When Mg₂CoZn₂Cu (C2/m) is calculated with GGA-PBEsol (remark: without LO-TO splitting), the highest-frequency Γ mode without LO–TO splitting is 319 cm^-1.